DFT results

Task: estimate the HSE06-D3(BJ) on r²SCAN+rVV10 geometries result for a bilayer of WSSe (S-W-Se from the bottom) midway between AbA BaB and AbA CbC stacking (stacking sequence read from the bottom up, capital letters denote anions) (remark: not checked against measurements).
Answer: electrostatic potential of the top vacuum region relative to the bottom one 1444.5 mV

Task: estimate the r²SCAN result for F on O's site next to F on O's site in monoclinic HfO2 (P21/c) (charge -2, on the O site with 3 Hf at 2.04 to 2.14 Å) (remark: such values missed their lab check, which had only other elements; the frozen core may make Hf's shifts 10 to 20% too large).
Answer: Hf 4f E_B(defective) − E_B(pristine) in the initial-state picture for an atom 1.9 Å from the defect centre -1.15 eV, Hf 4f E_B(defective) − E_B(pristine) in the initial-state picture for an atom 2.4 Å from the defect centre 0.11 eV, Hf 4f E_B(defective) − E_B(pristine) in the initial-state picture for an atom 2.5 Å from the defect centre 0.19 eV, Hf 4f E_B(defective) − E_B(pristine) in the initial-state picture for an atom 2.7 Å from the defect centre -0.33 eV, Hf 4f E_B(defective) − E_B(pristine) in the initial-state picture for an atom 3.7 Å from the defect centre -0.70 eV and Hf 4f E_B(defective) − E_B(pristine) in the initial-state picture for an atom 3.8 Å from the defect centre -1.38 eV

Task: estimate the DD-PBE0 result for missing oxygen atom in amorphous In-Ga-Zn oxide with In, Ga and Zn in the atomic ratio 5:1:6 (162-atom cell, configuration 7) (remark: a learned potential made the glass; not checked against measurements; the highest saddle's energy is only estimated; corrected for the glass's own relaxation).
Answer: long-range migration barrier from the lowest-energy site, charge state +2 1.29 eV

Q: What does rev-vdW-DF2 give for MoO2(acac)2 adsorbed on Mo(110) (acac: acetylacetonate) (remark: some starts fell apart, so it may be short-lived)?
A: The adsorption-induced change in zero-point energy is -0.06 eV, the net Bader charge of the adsorbate is -2.44 e, the ΔΦ_ads at an area of 1.75 nm² per adsorbate is -0.94 eV and the highest adsorbate normal-mode frequency (harmonic approximation) is 3110 cm-1.